1. ordered In0.25Ga0.25Al0.5N (space group #111), neutral In vacancy (VIn), 32-atom cell, from the pure elements: PET-OMat-S+D3(BJ) (machine-learned potential) defect formation energy 6.1 eV
2. In2SeS (space group P-3m1), sheet, 2 layers: PBE+D2 electron affinity 4.8 eV